Computed values

trigonal ordered GaSe₀.₅S₀.₅ [P3̄m1], sheet, thickness 1 layer
functional: PBE+D3(BJ)
avg. NN distance rNN: 2.410 Å
thickness between the outermost atoms: 4.725 Å
length of lattice vector a: 3.680 Å

TiTa [Cmmm], (010) surface, 13.9 Å film
functional: PBE
avg. NN distance rNN: 2.759 Å
geometric slab thickness excluding atomic radii: 11.52 Å
shortest interatomic distance: 2.725 Å